R3m phase of InGaZnO4 with niobium impurities occupying 6.25% of the gallium lattice sites (7.7×10²⁰ per cm³), Ga and Zn on separate crystal planes, periodically arranged neutral dopants, cell fixed to the undoped r2SCAN one, site point group m, spin-orbit interaction omitted / LAK on r2SCAN geometries (remark: not checked against measurements; another form is close in energy, and other methods may prefer it) / mean energy of the lowest majority-spin Nb d level in the conduction band (above the valence band edge): 2.73 eV / bottom of the lowest majority-spin Nb d level in the conduction band (above the valence band edge): 2.72 eV / top of the lowest majority-spin Nb d level in the conduction band (above the valence band edge): 2.74 eV / degree of filling of the lowest majority-spin niobium d impurity level in the conduction band: 98 % / share on Nb of the lowest majority-spin Nb d level in the conduction band: 74 %
gas-phase abstraction from TiCl4 by SiCl3 to form TiCl3 and SiCl4 / transition-state theory with Eckart tunneling on CCSD(T)//ωB97X-D3(BJ) (remark: not checked against measurements; overstated, as the saddle lies below the reactants; its basis overbinds saddles with such heavy atoms, so the barrier is probably too low) / log₁₀[k∞(100 °C)/(cm³ molec⁻¹ s⁻¹)]: -16.1 / log₁₀[k∞(200 °C)/(cm³ molec⁻¹ s⁻¹)]: -15.9 / log₁₀[k∞(300 °C)/(cm³ molec⁻¹ s⁻¹)]: -15.8 / log₁₀[k∞(400 °C)/(cm³ molec⁻¹ s⁻¹)]: -15.7
CH3 adsorbed on Cu(111), periodic surface cell of 0.9 square nanometres / rev-vdW-DF2 (remark: at best metastable in rev-vdW-DF2; a forced packing, past saturation) / mean adsorption energy (per adsorbate, negative for favorable adsorption) at a surface density of 11.1 nm⁻²: -1.13 eV
tetragonal polymorph of ZrO2 (P42/nmc) with titanium replacing 6.25% of the host cations, on a (111) polar-phase template at -3% epitaxial strain, in its own energetically favored orientation, one Zr30Ti2O64 quasirandom configuration / r2SCAN+rVV10 (remark: the tetragonal cell is distorted, and is tetragonal only on average) / average effective coordination number of Ti: 4.5 / average bond length of Ti: 1.909 Å / average effective coordination number of Zr: 6.4 / average bond length of Zr: 2.133 Å / average effective coordination number of O: 3.1 / average bond length of O: 2.116 Å
gaseous SiMe3(vinyl), name: vinyltrimethylsilane / ωB97M-V without VV10//ωB97X-D3(BJ) (remark: not checked against measurements) / static electronic polarizability (αxx + αyy + αzz)/3: 13.4 Å³
Al(CH3)2Cl* dissociation to Al(CH3)2* + Cl* on the CoAl(110) surface exposing both Al and Co / harmonic transition-state theory on rev-vdW-DF2 (remark: this method missed its lab check on barriers; it probably has a faster way to split; no saddle was found on the path) / log₁₀(k_−1/s⁻¹), reverse step, per site with θ = 1 for each reacting adsorbate, T = 300 °C: 10.8 / log₁₀ of the surface reaction probability per collision from the gas phase at 300 °C: 0.0
amorphous InGaZnO4, O atom (bonded to 1 In, 2 Ga and 1 Zn; 3.24 Å from the defect) at interstitial H (charge -1; as a hydroxyl; nearest metals Ga at 2.3 Å, Ga at 2.4 Å, Ga at 2.7 Å, Zn at 2.7 Å and Zn at 2.7 Å) / HSE06 on r2SCAN geometries (remark: such values missed their lab check; a learned potential made the glass; the structure isn't a minimum in HSE06; it may ionize in a larger cell; metals trap two of the electrons, and in HSE06 such forms are almost never as stable as charge +1; includes a lasting rearrangement of the glass) / ¹⁷O NMR quadrupolar coupling parameter C_Q: 2.08 MHz
monoclinic (P21/c) Hf0.5Zr0.5O2 with La on 12.5% of the cation sites and Ta on 12.5% of the cation sites, stress-free, one quasi-random Hf12Zr12La4Ta4O64 cell / HSE06 on r2SCAN+rVV10 geometries (remark: not checked against measurements; the polar phase is strongly distorted) / energy above the polar orthorhombic phase (Pca2_1): -2.6 meV per formula unit
4H-SiC [P63mc], As on Si's site next to N on C's site, 4H polytype, charge +1, spin 1/2, on the hexagonal site of C and the quasi-cubic site of Si, about Cs symmetry, nucleus: As with 3 C at 1.92 Å, part of the defect and with the most spin / HSE06 / arsenic-75 quadrupolar coupling constant CQ: -24.9 MHz / nuclear quadrupole coupling asymmetry η: 0.30 / Voronoi spin population of the atom: 0.388 electrons / atomic s spin population ρs (PAW sphere): 0.081 electrons / atomic p spin population ρp (PAW sphere): 0.217 electrons / d contribution to the site's PAW-sphere spin magnetisation: -0.002 electrons
clean C54-TiSi2(001), N atom (in C2H6N; bonded to 2 C, and to Ti of the surface; one of 2 alike) of reacted Sn(NMe2)4 (split into C2H6NSn (on Si and Ti), 2 × C2H6N (on Ti) and C2H6N (on Si)), coverage 0.64 × 10¹⁴ cm⁻² / RPBE ΔSCF on r2SCAN+rVV10 geometries (remark: its lab check passed, but had no case like this; the thin slab distorts; the surface is metastable, as it has a lower form; other products may be lower) / BE(N 1s) relative to the Fermi edge with single-line experimental calibration: 397.88 eV
a free-standing (111) film of 5 cation layers cut from polar orthorhombic (Pca21) HfO2, polar axis c, with 6 H2O taken up on each face per 45 Å² cell / r2SCAN+rVV10 (remark: not checked against measurements) / average net cation charge from Bader analysis in cation layer 1, counted from the face with positive bound charge: 2.67 e / average net cation charge from Bader analysis in cation layer 2, counted from the face with positive bound charge: 2.66 e / average net cation charge from Bader analysis in cation layer 3, counted from the face with positive bound charge: 2.66 e / average net cation charge from Bader analysis in cation layer 4, counted from the face with positive bound charge: 2.66 e / average net cation charge from Bader analysis in cation layer 5, counted from the face with positive bound charge: 2.67 e
gaseous NiI, name: nickel monoiodide / ωB97M-V//ωB97X-D3(BJ) (remark: not checked against measurements; the double hybrid and the other functionals disagree; a ground state's spin is unsure) / adiabatic electron affinity (AEA): 1.36 eV
H3PO4-facilitated water attack on cluster-modeled SiO2 (Si(OSiH3)(OH)2-OSiH3) with Si-O bond rupture in an aqueous medium, 3 additional explicit water molecules, 1 M etchant, associative pathway, not the lowest path found / LC-ωPBE-D3(BJ)/SMD//B3LYP-D4 (remark: this method missed its lab check) / Gibbs free energy barrier at 25 °C (largest rise from the reactants or any preceding minimum): 84.0 kJ/mol
dissociation of adsorbed CHCHCHC into adsorbed CHCHC and CH on the Si-terminated Mo3Si(110) surface / optB88-vdW//rev-vdW-DF2 (remark: not checked against measurements) / surface reaction energy ΔE, each adsorbate in its own cell: 0.14 eV
Si0.5Ge0.5(100)-(2×1), with one Cl on each dimer atom, etch step (*Ge)SiCl3 + *Ge-Cl → *Ge-*Ge + SiCl4(g), where the two that stay were already bonded before the step (SiCl4 leaving, with a neighbour's Cl; once the site has reacted with 2 HCl), at the Si that starts bonded to Cl at 2.03, Cl at 2.03, Cl at 2.04 and Ge at 2.43 Å, whose 2.43 Å bond breaks, 1.22 nm² cell / HSE06-D3(BJ)//r2SCAN+rVV10 (remark: r2SCAN+rVV10 missed its lab check on desorption; a better way to the gas may need less; includes the strain of a crowded layer; may include the relief of strain in an etched pit; one random arrangement of the alloy) / E_des of the gaseous product: 0.65 eV
gaseous Se(iPr), name: isopropylselenium / B2GP-PLYP-D3(BJ)//ωB97X-D3(BJ) (remark: not checked against measurements) / IE_v: 8.55 eV / adiabatic ionization potential: 8.49 eV / vertical electron affinity: 1.75 eV / adiabatic electron affinity (AEA): 1.81 eV / VDE of the anion: 1.83 eV